Formula & Space group & Case & Theory & Remark & Result & lab value \\
\hline
FeB-type zirconium monosilicide & - & Al atom occupying a Si lattice site, under -1.6% of biaxial strain in the (001) plane, 12.5% Al & revPBE & - & density of electronic states g(E) within roughly 0.4 eV on either side of the Fermi level 0.325 states/eV per atom & - \\
Hf1 S4 V1 & P2/m & - & PBEsol & - & net spin moment 0.17 μB/atom & - \\
SrCaOsH6 & F-43m & (110) surface, 10.4 Å film & HSE06@PBE & - & computed minimum direct energy gap 3.054 eV & - \\
half-Heusler YAuSn & - & neutral Y-on-Au antisite defect, 24-atom cell, from the pure elements & r2SCAN & - & formation energy E_f 4.51 eV & - \\
Si2GeC & P-4m2 & - & LDA & - & average volume per atom 14.7 Å³/atom & - \\
N4 Na1 Sc1 Zn4 & P2/m & neutral Zn vacancy (4-fold site), 30-atom cell, from the pure elements & RPBE & doubtful: it includes the strain energy of another functional's geometry & formation energy E_f 2.09 eV & - \\
Fe2 Mn1 Ni9 & P-3m1 & (0001)-oriented surface, 12.1 Å film & PBEsol & - & density of electronic states g(E) within roughly 0.2 eV on either side of the Fermi level 0.854 states/eV per atom; electron spin polarization in an energy window around EF -54.15 %; maximum site-projected spin moment 3.021 Bohr magnetons & - \\
Nb2 O8 V1 W1 & Cmm2 & (0 1 0)-oriented surface, 3.4 Å film & r2SCAN & not the ground state & net spin moment 0.16 μB/atom & - \\
rhombohedral tungsten disulfide & - & Mo atom occupying a W lattice site, 1 in 16 & PET-OMat-S+D3(BJ) (machine-learned potential) & - & substitution energy E_sub -0.18 eV & - \\
Cd1 Mg3 & Pm-3m & (1 1 1)-oriented surface, 5.1 Å film & PBEsol & - & workfunction 3.91 eV & - \\
ScInN2 & P4/mmm & (110) surface, 9.1 Å film & LDA & - & electron affinity (EA) 4.04 eV & - \\
Hf1 N3 Nb1 Ti1 & Imm2 & (0 1 0)-oriented surface, 8.7 Å film & PET-OMat-S (machine-learned potential) & - & surface formation energy 1.14 J/m^2 & - \\
Ge1 Ni2 Si1 & Pmm2 & (1 1 0)-oriented surface, 9.0 Å film & PBEsol & - & workfunction 4.75 eV & - \\
thortveitite-type cadmium pyroarsenate & C2/m & (1 1 0)-oriented surface, 10.9 Å film & PBEsol & - & electron affinity (EA) 5.35 eV & - \\
B1 N1 S2 Ti4 & P-3m1 & As atom occupying a N lattice site, 1 in 4 & PBE & - & density of electronic states g(E) within roughly 0.4 eV on either side of the Fermi level 0.362 states/eV per atom & - \\
half-Heusler MgCuSb & F-43m & Cd substituting for Cu, 1 in 8 & PBEsol & - & unit-cell edge length a 6.249 Å; average bond length at the dopant site (8 nearest neighbors) 2.843 Å; change in cell volume per atom 4.074 % & - \\
InGa2P2As & Imm2 & (010) surface, 8.0 Å film & PBEsol & - & electron affinity (EA) 4.16 eV & - \\
B20 cobalt monogermanide & - & (0 0 1)-oriented surface, 11.6 Å film & SevenNet-0 (machine-learned potential) & - & surface formation energy 0.93 J/m^2 & - \\
In1 Li1 O4 Sn1 & Pmc21 & - & PBE & - & unit-cell edge length a 3.230 Å; cell parameter along the b axis 5.203 Å; unit-cell parameter c 10.45 Å & - \\
epsilon-ditungsten carbide & - & - & PBE & - & density of electronic states g(E) within roughly 0.4 eV on either side of the Fermi level 0.557 states/eV per atom & - \\
chalcopyrite copper indium sulfide & I-42d & (1 1 0)-oriented surface, 3.9 Å film & PBE & - & electron affinity (EA) 4.06 eV & CuInS2 (chalcopyrite, I-42d): electron affinity = 4.04 eV \\
Rh2Cu3Al5 & Cm & (010) surface, 4.1 Å film & r2SCAN & doubtful: it includes the strain energy of another functional's geometry & surface formation energy 1.62 J/m^2 & - \\
As1 Ga1 In1 Sb1 & R3m & (11-20)-oriented surface, 6.4 Å film & RPBE & doubtful: it includes the strain energy of another functional's geometry & surface formation energy 0.24 J/m^2 & - \\
CsK & Pm-3m & - & r2SCAN & - & density of electronic states g(E) within roughly 0.4 eV on either side of the Fermi level 0.907 states/eV per atom; alloy formation energy referenced to the Im-3m phases of cesium and potassium 7.793 meV atom⁻¹ & - \\